{"compound": "Si3GeS4Se4", "space_group": "P1", "method": "rVV10", "electron effective mass [electron masses]": 0.84}
{"compound": "CsSrCO3F", "space_group": "P-6m2", "system": "+1.5% biaxial strain in the (11-20) plane", "method": "r²SCAN", "remark": "without LO-TO splitting", "highest zone-center phonon [cm⁻¹]": 1448}
{"compound": "SnPt2S2TeSe3", "space_group": "Cm", "method": "r²SCAN+D3(BJ)", "density [g/cm³]": 7.578, "mean distance to the nearest neighbour [Å]": 2.494, "lattice constant a [Å]": 13.04, "lattice constant b [Å]": 3.759, "lattice constant c [Å]": 8.549, "β of the conventional cell [°]": 101.3}
{"compound": "BaCaLa2Au", "space_group": "P4/mmm", "method": "mBEEF", "density of states within about 0.2 eV of the Fermi level [states/eV per atom]": 1.222}
{"compound": "W3SiGe5", "space_group": "C2", "system": "+1.8% shear strain between [001] and [010]", "method": "PET-MAD-S 1.6 (machine-learned potential)", "energy relative to the unstrained cell [meV/atom]": 1.906, "shear stress [GPa]": 2.327}
{"compound": "Sc3Cu2Sn3", "space_group": "P-62m", "method": "r²SCAN", "calculated band gap [eV]": 0.0}
{"compound": "AgAuBr4", "space_group": "C2/c", "method": "r²SCAN+D3(BJ)", "mean distance from Br to its nearest neighbour [Å]": 2.461}
{"compound": "Rh2ZnAl", "space_group": "Fm-3m", "system": "+2% uniaxial strain along [001]", "method": "r²SCAN", "lowest optical phonon at the zone centre (negative if imaginary) [cm⁻¹]": 189.9}